Simulation summary

Compound; Space group; Functional; States at Fermi level with spin-orbit coupling [per eV per atom]; Cohesive energy with spin-orbit coupling [eV/atom]
HfMnSi2; Pbam; r2SCAN; 0.24; 5.25